Crystal, Symmetry, Theory, Computed band gap [eV]
Ga₃Se₂S, Cm, r²SCAN+rVV10, 1.48